| formula | case | theory | remark | result |
|---|---|---|---|---|
| interstitial H near the Si3N4/Al0.25Ga0.75N interfaces on both polar faces | 0.1 Å into the amorphous Si3N4 from interface 2, the N face, (000-1), of Al0.25Ga0.75N against Si3N4, bonded to 1 N at charge +1, bonded to 1 Si at charge -1, Fermi level at the VBM of Al0.25Ga0.75N, against H2 molecules | DFT (r2SCAN) | one site in one model; not checked against measurements | ΔEf, charge state +1 -2.95 eV |
| Ir(CH2CH)(C2H4)(acac) adsorbed on the Ir(100) surface | acac: acetylacetonate | optB88-vdW//rev-vdW-DF2 | the same calculation in rev-vdW-DF2 missed its lab check | E_f (vs. Ir(s), CH4(g), H2O(g), H2(g)) 6.21 eV |
| H interstitial near the interface between Al2O3 and In-terminated InP(001) | 0.3 Å into the InP from interface 2, the lower cation-terminated (001) face of InP against Al2O3, bonded to 1 O at charge +1, bonded to 1 O at charge -1, Fermi level at the VBM of InP, against H2 molecules | HISS | one site in one model; includes a wider rearrangement of the stack; not checked against measurements | ΔEf, charge state +1 -1.65 eV |
| interstitial C near the interface between nitrided SiO2 and the (11-20) face of 4H-SiC | 0.9 Å into the 4H-SiC from interface 2, bonded to 1 C + 2 Si at charge +2, bonded to 4 Si at charge -2, Fermi level at the VBM of 4H-SiC, against graphite | DFT (r2SCAN) | one site in one model; the defect moves or rebonds away from this site; not converged with the cell's size; not checked against measurements | ΔEf, charge state -1 6.82 eV; ΔEf, charge state -2 8.39 eV |
| cyclic surface species cyclo[C(CH2CH3)CH2CH2CH2CH2] on the mixed aluminum/ruthenium-terminated RuAl(110) face | - | rev-vdW-DF2 | this method missed its lab check; some starts fell apart, so it may be short-lived | formation energy w.r.t. CH4(g) + H2(g) 4.50 eV |
| amorphous indium tantalum oxide (In:Ta = 5:1 in atomic ratio) with interstitial hydrogen | mean over 6 sites with 3 In around the hydroxyl's O, Fermi level at the conduction band minimum, against ½H2 | hybrid DFT (HSE06) | a learned potential made the glass; not checked against measurements; single trapped electrons weren't searched, and may be lower in hybrids | ΔEf (charge +1) -0.62 eV |
| CH2C(CH2)NC on SiCl-precovered (8.6 nm⁻²) Ni-terminated δ-Ni2Si(100), b<a<c | simulation cell of 1.05 nm² in the surface plane | rev-vdW-DF2 | this method missed its lab check on clean surfaces; the layer has a lower arrangement that the search missed | formation energy relative to CH4(g), NH3(g) and H2(g) 8.29 eV |
| CH3C(C)NH2 on Pt(111) | - | r2SCAN+rVV10//rev-vdW-DF2 | the same calculation in rev-vdW-DF2 missed its lab check | formation energy relative to CH4(g), NH3(g) and H2(g) 2.07 eV |